HSE (32% exact exchange) with Kumagai-Oba charge correction gives Al$_{43}$Ga$_{3}$In$_{2}$N$_{48}$ doped with oxygen a (+1/−1) charge transition level (CTL) depth of 0.223 eV and an optical ionisation energy (E$_{opt}$) of 1.83 eV.
VASP (PBEsol, Makov-Payne) gives the Se defect in Al$_{28}$Ga$_{16}$B$_{4}$N$_{48}$ (−1% strain) a (+1/−1) charge transition level (CTL) depth of 0.247 eV and an optical ionisation energy (E$_{opt}$) of 1.37 eV.
Our DFT code (r²SCAN, Freysoldt) gives O in Al34Ga14N48 a (+1/−1) charge transition level (CTL) depth of -0.430 eV, a U (correlation energy) of 0.958 eV and an optical ionisation energy (E$_{opt}$) of 2.18 eV.
VASP (PBEsol, Makov-Payne) gives Al$_{21}$Ga$_{22}$In$_{2}$B$_{3}$N$_{48}$ doped with carbon a (+1/−1) charge transition level (CTL) depth of -0.342 eV and a U (correlation energy) of 0.775 eV.